Task: estimate the r2SCAN + spin-orbit coupling result for ordered Zr0.5Ti1.5Fe (#123).
Answer: total spin magnetisation (μ₀M_spin) 0.05 T